A freestanding sheet of monoclinic Pt₂SnS₆ (C2/m, monoclinic) (2-layer stack) was studied in r2SCAN+rVV10, where its ionization energy equals 6.39 eV.
The (112̄0) surface of trigonal Zn₂SeTe (P3m1, trigonal) (t_film = 4.2 Å) was studied in HSE06@PBE, where its ionization energy equals 6.41 eV.
The (001) surface of orthorhombic BiPO₄ (bismuth(III) phosphate) (Cmcm, orthorhombic) (t_film = 3.6 Å) was studied in DFT-PBEsol, where its ionization energy equals 7.09 eV.
Within HSE06@PBE, the (10-10) surface of InGa5N6 (P31m) (4.9 Å film) is found to have an ionization energy of 6.62 eV.
The (112̄0) surface of trigonal AlGaP₂ (P3m1, trigonal) (t_film = 5.8 Å) was studied in DFT-PBEsol, where its ionization energy equals 5.69 eV.
Experiment gives SiO2 (amorphous) an ionisation energy of 9.4 eV. Within RPBE+D3, the (0001) surface of alpha-quartz silicon dioxide (P3₂21, trigonal) (t_film = 9.1 Å) is found to have an ionization energy of 8.23 eV.
The (100) surface of orthorhombic AlGaAs₂ (Pmn2₁, orthorhombic) (t_film = 8.0 Å) was studied in DFT (LDA), where its ionization energy equals 5.38 eV.
The (112̄0) surface of trigonal Cd₂STe (P3m1, trigonal) (t_film = 8.6 Å) was studied in DFT-PBEsol, where its ionization energy equals 5.56 eV.